First-principles data

- a-GeSe, reaction Ge-Ge + HF → Ge-F + H-Ge of one molecule with one Ge-Ge bond, at one 2.5 Å bond picked for a low product, with the attacked Ge bonded to 3 Se and 1 Ge, and the leaving Ge to 4 Ge at angles of 82°, 107° and 112° to the bond: transition-state theory on r2SCAN+rVV10 (remark: not checked against measurements; a learned potential made the glass; no tunnelling or back reaction) log10 of the frequency factor in s⁻¹ at 900 °C, zero-point term included 13.5